Calculated properties

CaGeB₂O₆ (No. 148) was studied in r2SCAN, where its wavenumber of the most intense Raman band equals 462 1/cm, its area % of the strongest Raman peak equals 63, its scattering efficiency of the strongest Raman line equals 72 ×10⁻⁹ per cm per sr, its differential Raman cross section per unit volume summed over all lines equals 110 ×10⁻⁹ per cm per sr and its average electronic dielectric constant equals 3.11.